First-principles data

## gaseous InMe2(O2CH), name: (formato)dimethylindium
CCSD(T)//ωB97X-D3(BJ) results
remark: not checked against measurements
vertical ionization potential: 9.91 eV
adiabatic ionisation potential (AIP): 8.89 eV
adiabatic electron affinity (anion optimises to a rearranged structure): 0.37 eV
anion VDE (rearranged anion structure): 1.84 eV